Calculated properties

amorphous ternary oxide containing indium and gallium in a mole ratio of 1 to 1, O atom (bonded to 1 In and 2 Ga; 2.71 Å from the defect) at an O vacancy holding one H (charge -1; as H on metal; the missing O was bonded to 1 In and 2 Ga; nearest metals Ga at 1.6 Å, Ga at 1.6 Å, In at 2.3 Å, In at 3.4 Å and Ga at 3.6 Å) | r2SCAN meta-GGA (remark: not checked against measurements; a learned potential made the glass; metals trap two of the electrons, and in HSE06 such forms are almost never as stable as charge +1; without the cell's charged background, about 0.2 eV higher per unit of positive charge; with the core hole its sign may differ) | O 1s binding energy shift in the initial-state approximation, relative to the O mean in the pristine film: -0.01 eV | O 1s binding energy shift in the initial-state approximation, relative to the same atom without the defect: 0.04 eV
3C-SiC, substitutional Ag impurity at the Si site, in its lowest form at each charge | DD-r2SCAN (remark: not checked against measurements) | relaxation volume in charge state 0: 8.7 Å^3 | biaxial strain coefficient of the formation energy, (001) plane, tensile strain positive, charge state q = 0: -172 meV/% | strain derivative of the defect formation energy under uniaxial tension along [110], charge state 0: -91 meV/%
an O vacancy near the interface of amorphous SiO2 on monolayer MoS2, 4.5 Å into the amorphous SiO2 from interface 1, total charge 0, reaction: Si-Si + H2O → Si-OH + H-Si | RPBE (remark: one path at one site in one model; may include a change elsewhere in the stack; the reactants have a lower arrangement; the products have a lower arrangement; not checked against measurements) | reaction energy: -0.35 eV
monoclinic HfO2 [P21/c], Sc on Hf's site next to a vacancy of O, charge 0, spin 1/2, on the O site with 3 Hf at a mean 2.08 Å, about C1 symmetry, nucleus: Sc with 6 O at 2.05 to 2.23 Å, part of the defect, 4.1 Å from the atom with the most spin | DD-PBE0 on HSE06 geometries (remark: transition-metal guests' couplings missed their lab check) | isotropic component of the ⁴⁵Sc hyperfine interaction: 51.8 MHz | ⁴⁵Sc dipolar hyperfine coupling constant T (A_∥ = a_iso + 2T): 8.92 MHz
a 3-atom Pd cluster on a free monolayer of MoS2, with one top S in 16 missing, lowest form found, unreacted with the surface | GGA-PBEsol (remark: the same calculation in r2SCAN+rVV10 missed its lab check; a cluster fell apart in this method; the flat form isn't level) | energy per atom relative to the bulk metal: 0.95 eV | per-atom atomisation energy of the adsorbed cluster into gas-phase atoms, leaving the clean slab: 3.49 eV
adsorbate-free Pt(111), C atom (in CO; bonded to O, and to 3 Pt of the surface) of the adsorbed product of the step CCTBA → CO* + C11H10Co2O5* (CCTBA dissociates at its Co-C bond), coverage 0.94 per nm² | RPBE ΔSCF on r2SCAN+rVV10 geometries (remark: its lab check passed, but had no case like this; the program warned about the relaxation's electronic state; the product may have lower forms) | C 1s BE (vs. E_F, one-point calibration to experiment): 285.68 eV
vacant Si site near the interface of SiO2 on 4H-SiC(1-100), 0.2 Å into the 4H-SiC from interface 2, at a site bonded to 3 C + 1 O | HSE06 hybrid DFT (remark: one site in one model; the defect moves or rebonds away from this site) | net spin magnetic moment in charge state +1: 1 Bohr magnetons | shortest O-C distance across the vacancy in charge state +1: 1.32 Å | highest Hirshfeld atomic spin density, on Si, q = +1: 0.35 Bohr magnetons
polar o-Hf0.5Zr0.5O2 with 3.12% of the cations replaced by Ba and 1.56% of the O sites left vacant as compensation, (001) film at 0% biaxial strain, one quasi-random Zr16Hf15BaO63 cell, uniform polarization reversal through the tetragonal structure | GGA-PBEsol (remark: not checked against measurements; the tetragonal structure is no minimum here, so the path may pass by others) | energy barrier for polarization reversal: 64.1 meV per formula unit | ΔE between final and initial polarization states, E_final − E_initial, with dopants kept on their original sites: 44.7 meV per formula unit | spontaneous polarisation along c, taken as half the switched charge: 47.9 μC cm⁻²
rhombohedral perovskite LaAlO3, substitutional Hf impurity at the Al site complexed with a substitutional Mg impurity at the Al site, charge 0 | r2SCAN meta-GGA (remark: such values missed their lab check) | initial-state O 1s core-level shift ΔE_B with respect to the perfect crystal for the atom at 0.4 Å from the defect centre: 0.06 eV | mean O 1s BE shift vs. defect-free bulk in the initial-state approximation (2 atoms 2.6 Å from the defect centre, lower-valued of 2 groups at this distance): -0.33 eV | initial-state O 1s core-level binding energy shift relative to the pristine crystal, averaged over 2 atoms at 2.6 Å from the defect center (higher value of 2 inequivalent site types at that distance): 0.41 eV | initial-state chemical shift of the O 1s binding energy with respect to the defect-free host, averaged over 2 atoms located 2.9 Å from the center of the defect: -0.42 eV | initial-state chemical shift of the O 1s binding energy with respect to the defect-free host, averaged over 2 atoms located 3.0 Å from the center of the defect: 0.37 eV | oxygen 1s initial-state core-level shift (CLS) in binding energy with respect to the pristine crystal, for the one atom with the lower value among 2 inequivalent types 3.9 Å from the center of the defect: -0.34 eV
wurtzite AlN [P63mc], Al on N's site, net spin 0 μB at charge +4 and 1 μB at charge +3 | HSE06 hybrid DFT (remark: the same atoms are lower as another defect; one charge is never the lowest (negative U); an unsure charge correction; one vibration describes it poorly; from an extrapolated curve; such barriers missed their lab check, and real ones can be far lower) | classical electron capture barrier at charge +4 from the configuration coordinate diagram: 2.42 eV
MoO2(OH)–OMoO2OH + H3O⁺(aq) (Mo–O acid hydrolysis, MoO3 cluster model), 1 further explicit water, etchant at 1 mol/L, hydrolysis | LC-ωPBE-D3(BJ)/SMD//B3LYP-D4 (remark: this method missed its lab check; rough, as its top isn't a saddle; the metal has fewer neighbors than in many solids, so may react far more easily than its film; the metal may hold too few waters; with so few waters the barrier may be far off; ωB97M-V's barriers on metals are below measured ones; forms with a further bridge, which can be much lower, were left out) | activation free energy at 25 °C (largest rise from the reactants or any earlier minimum): 53.5 kJ/mol | log10 of the Eyring rate constant per bond (s⁻¹) at 25 °C and 1 M etchant: 3.4
Hf0.25Zr0.75O2:Sr (6.25 cat%) in the monoclinic P21/c phase with compensating V_O on 3.12% of sites, stress-free, one quasi-random Zr23Hf7Sr2O62 cell | r2SCAN+rVV10 (remark: not checked against measurements) | ΔE vs. Pca2_1: -14.9 meV per formula unit
amorphous ternary oxide containing indium and gallium in a mole ratio of 2 to 1, Ga atom (bonded to 4 O; 2.86 Å from the defect) at interstitial H (charge +1; as a hydroxyl; nearest metals Ga at 2.4 Å, In at 2.6 Å, Ga at 2.9 Å, In at 2.9 Å and In at 3.1 Å) | LAK on r2SCAN geometries (remark: such values missed their lab check; a learned potential made the glass) | ⁷¹Ga quadrupole coupling constant (C_Q): 13.5 MHz
clean GaN(10-10) surface, ordered monolayer of the thiol C2H6S (R-SH → RS* + H*, R = ethyl, H* on a surface anion), 2.43 molecules per nm², 2 per cell | BEEF-vdW on rev-vdW-DF2 geometries (remark: this kind of calculation missed its lab check; such changes were mostly too negative) | coating-induced vacuum level shift without band bending: -0.66 eV
thermal ALD of Mo2N on Mo/N-terminated β-Mo2N(001) from MoBr4, then (CH3)3CNH2, doses: 10 Pa for 2 s then 100 Pa for 10 s, with 5 s purges | a mean-field microkinetic model on r2SCAN+rVV10//rev-vdW-DF2 (worse than guessing on published processes) (remark: this model missed its lab check; the model lacks some of a nitride's states, so a lack of growth may be false; growth from the precursor alone may be false; no growth of Mo2N; that may be false, as this functional puts deposition too far uphill) | net growth per cycle (GPC) of Mo at 300 °C: 0.00 atoms/nm² | net growth per cycle (GPC) of N at 300 °C: 0.00 atoms/nm² | net growth per cycle (GPC) of Mo at 400 °C: 0.022 atoms/nm² | net growth per cycle (GPC) of N at 400 °C: 0.00 atoms/nm²
TiN(100), initially bare, with N swapped for 2 O at 2.8 nm⁻², recoil ejection of TiO3 from the surface, kick along the outward normal to the group TiO3 as a whole with ligands that it shared with its neighbours, which has 3 Ti-N and 8 O-Ti bonds to the surface and whose Ti lies 1.64 Å below the highest atom, 0.71 nm² cell at 0 K | RPBE on r2SCAN geometries (remark: not checked against measurements) | neutral TiO3 removal energy at frozen geometry: 13.58 eV
Mo at the Σ3 (112)[1-10] symmetric tilt grain boundary in fcc Cu, substituting for Cu, 3.19 solute atoms per nm² | DFT-LDA (remark: the functionals differ on the solute's moment) | moment on the Mo solute atom: 0.00 Bohr magnetons
SiHI2 adsorbed on Si-terminated NiSi2(111) precovered with 5.2 CH2CHCH2 per nm², 1.15 nm² cell | rev-vdW-DF2 (remark: this method missed its lab check on clean surfaces; the layer rearranges into a higher form than its reference, and a lower one may exist; the layer has a lower arrangement that the search missed; the search may have missed a lower arrangement of the layer) | formation energy taking HI(g), SiH4(g) and H2(g) as reference states: -1.12 eV | ΔE_ads relative to the clean surface (positive = weaker adsorption): 1.35 eV
aqueous conversion of [Fe(C3H4N2)2(H2O)4]²⁺ (octahedral, quintet, ligand bound by 2 ring N, protonated at ring N ×2) to [Fe(C3H4N2)2(H2O)3]²⁺ (trigonal bipyramidal, quintet, ligand bound by 2 ring N, protonated at ring N ×2), balanced by liquid water; ligand, in any protonation state: pyrazole | PBE0-D3(BJ)/SMD//B3LYP-D4 with no outer waters (remark: not checked against measurements) | change in standard Gibbs free energy at 25 °C: 1.9 kJ/mol
the reaction RuH2(PF3)4* → RuH(PF3)4* + H* on Al/Ru-terminated RuAl(110) | harmonic transition-state theory on r2SCAN+rVV10//rev-vdW-DF2 (remark: the same calculation in rev-vdW-DF2 missed its lab check on barriers; an earlier saddle may be higher; the slab's lower magnetic state isn't used; further bonds break past the saddle) | log10(k_rev/s⁻¹) at 300 °C, per site at unit coverages: -7.8 | log10 of the reaction probability per incident gas molecule at 300 °C: 0.0
anatase polymorph of TiO2 doped substitutionally with 1 Y (for Ti) and interstitially with 1 Li per 16 formula units, lowest arrangement found, stress-free, space group P1, the ideal anatase cell's axes a ≤ b | GGA-PBEsol (remark: not checked against measurements; includes local shifts around the defects) | average polar shift of Ti in the a direction: 0.012 Å | average Ti polar off-centering along b: 0.010 Å | mean Ti polar displacement along the c axis: 0.000 Å
P_Ge + H near the GeO2/Ge(001) interface, 3.6 Å into the Ge from interface 1 | HISS (remark: one site in one model; one charge is only metastable; the passivant doesn't stay bonded at the defect; the same calculation in HSE06 missed its lab check) | thermodynamic transition level ε(0/-1) relative to the Ge valence band maximum: 1.30 eV | thermodynamic transition level ε(0/-2) relative to the Ge valence band maximum: 1.16 eV | thermodynamic transition level ε(-1/-2) relative to the Ge valence band maximum: 1.02 eV
HfZrO4 [Pc], Al on Zr's site next to W on Hf's site, an ordered alloy, in its lowest form at each charge | HSE06 hybrid DFT (remark: not checked against measurements) | relaxation volume in charge state 0: -8.3 Å^3
gaseous Al2(C7H17N2O)2(Me)4 in the saturated vapor over solid Al2(C7H17N2O)2(Me)4 (C7H17N2O has SMILES CN(C)CC([O-])CN(C)C), molecular crystal, space group P-1, 1 formula unit per primitive cell, hypothetical packing copied from the In analogue, an ordered model of a disordered crystal | r2SCAN-D4//rev-vdW-DF2 (remark: the same calculation in rev-vdW-DF2 missed its lab check on differences between like compounds; melting and decomposition are ignored; this method overstates metal-organics' vapor pressures, on average over tenfold) | mole fraction x at the 1 Torr vapor-pressure temperature: 1